According to HSE06 on r2SCAN geometries, a Zn atom (with a share of the trapped electrons; neighbours O at 1.92 and 1.95 Å; nearest metal Ga at 2.40 Å; 4.44 Å from the defect) at an O vacancy holding one H (charge -1; as H on metal; the missing O was bonded to 2 Ga and 2 Zn; nearest metals Zn at 2.0 Å, Ga at 2.0 Å, Zn at 2.0 Å, Ga at 2.4 Å and Zn at 3.3 Å) in InGaZnO4 in the amorphous phase (remark: such values missed their lab check; a learned potential made the glass; metals trap two of the electrons, and in HSE06 such forms are almost never as stable as charge +1) has a QCC C_Q for Zn-67 of 49.0 MHz and an EFG asymmetry parameter η of 0.27.